Calculated properties

Task: estimate the r2SCAN meta-GGA result for Fe1 Pt1 Ti2 (space group P4/mmm).
Answer: (ρλ)_max (worst transport axis) 48.2 ×10⁻¹⁶ Ω m²